DFT results

With GGA-PBEsol, we obtain for InCu₄Pd [#216] (remark: without LO-TO splitting) a highest optical phonon frequency at Γ of 344 cm^-1.
Calculations on ZnPtHfMg [#216] (under biaxial strain of +1.5% in the (001) plane) with rSCAN yield an electronic density of states near the Fermi level (within about 0.2 eV) of 0.433 states/eV per atom and a ⟨v_F⟩ of 4.529 10⁵ m/s.